## amorphous SiO$_{2}$ surface bearing 4.1 OH groups per nm², bis(ethylcyclopentadienyl)ruthenium adsorbed on a full inhibitor layer of CF3COOH (bound by CF3COOH + OH* → C2O2F3* + H2O; 3.4 per nm²), 1.45 nm² of surface per supercell
r2SCAN+rVV10 results
remark: crowded by its periodic images; one patch of a glass that a learned potential made; the slab has a lower form
d(H_mol···F_inh), shortest: 2.51 Å
z(Ru, precursor) − z(top heavy atom, undisturbed layer): 0.2 Å
net QTAIM (Bader) charge of the adsorbed species: 0.05 e